Simulation summary

orthorhombic Y3Sc3FeP2 in Amm2, orthorhombic by r2SCAN meta-GGA => formation energy per atom -0.7 eV per atom
Ba2ZrTiO6 in P4mm by MACE-MPA-0 (machine-learned potential) => formation energy per atom -3.3 eV per atom
tetragonal NaLaHf2O6 in I-42m, tetragonal by SevenNet-0 (machine-learned potential) => formation energy per atom -3.3 eV per atom
SnSi3Ge4 in P-43m by DFT (PBEsol) => formation energy per atom 0.1 eV per atom
monoclinic GaP3O9 in Cc, monoclinic by r²SCAN+D3(BJ) (remark: doubtful: it includes the strain energy of another functional's geometry) => formation energy per atom -2.2 eV per atom
La3YAl4O12 in Im-3m by DFT-LDA (remark: doubtful: it includes the strain energy of another functional's geometry) => formation energy per atom -3.6 eV per atom
orthorhombic Ca2ZnSn in Amm2, orthorhombic by DFT-LDA (remark: doubtful: it includes the strain energy of another functional's geometry) => formation energy per atom -0.5 eV per atom
hexagonal InTe in P63/mmc, hexagonal by r2SCAN meta-GGA (remark: doubtful: it includes the strain energy of another functional's geometry) => formation energy per atom -0.5 eV per atom [measured: InTe (I4/mcm): formation enthalpy -17.2 kcal/mol (298 K)]